Task: estimate the r2SCAN meta-GGA result for CuMg2InS4 (space group I-42m).
Answer: volume 22.0 Å³ per atom

Q: What does HSE06 hybrid DFT give for BaPbGeO5 (space group C2/c)?
A: The computed band gap is 2.58 eV.

Q: What does r2SCAN meta-GGA give for the (011) surface of Ca2NiPd2 (space group Immm) (no spin)?
A: The surface energy is 1.01 J/m².

Task: estimate the r2SCAN meta-GGA result for the (001) surface of Rb2Sb4S7 (space group P21/c).
Answer: ionization potential 4.59 eV